Computed values

- LaLuO3 in P-3m1: MACE-MPA-0+D3(BJ) (machine-learned potential) lowest optical phonon at the zone centre (negative if imaginary) 59.11 cm⁻¹
- BaSrZrPbO<sub>6</sub> in F-43m: MACE-MPA-0 (machine-learned potential) lowest optical phonon at the zone centre (negative if imaginary) -160.7 cm⁻¹
- RuCoPdNi in Pmmm, +1.5% biaxial strain in the (001) plane: DFT (PBEsol) net magnetic moment 1.05 μB per atom
- HfZrSnTe6 in P3m1: DFT-LDA density of states within about 0.2 eV of the Fermi level 0.318 states/eV per atom